r²SCAN (VASP) run on SiC (P63mc), Sn on Si's site at the single Shockley stacking fault (3,1) on (0001), 4H polytype, Zhdanov numbers counted towards the Si face, charge 0, relative to its hexagonal site in the bulk (remark: not checked against measurements) finished: relative energy of the site in a cubic-stacked layer 0.9 Å from the fault centre towards the anion-terminated face = 0.045 eV, site energy at 1.6 Å from the fault center toward the cation face (hexagonal stacking) = 0.001 eV, relative energy of the site in a cubic-stacked layer 3.5 Å from the fault centre towards the anion-terminated face = 0.040 eV, site energy at 4.1 Å from the fault center toward the cation face (hexagonal stacking) = -0.007 eV, relative energy of the site in a cubic-stacked layer 13.5 Å from the fault centre towards the anion-terminated face = 0.043 eV
transition-state theory with Eckart tunneling on PW6B95-D3(BJ)//ωB97X-D3(BJ) run on gas-phase formation of Mo(C2H5)Cl4 and Zn(C2H5)Cl from MoCl5 and Zn(C2H5)2 via ligand exchange (remark: not checked against measurements; overstated, as the saddle lies below the reactants) finished: log10 rate constant (cm3 molecule-1 s-1, 100 °C, high-P limit) = -12.5, log10 rate constant (cm3 molecule-1 s-1, 200 °C, high-P limit) = -13.3, log10 rate constant (cm3 molecule-1 s-1, 300 °C, high-P limit) = -13.7, log10 rate constant (cm3 molecule-1 s-1, 400 °C, high-P limit) = -14.1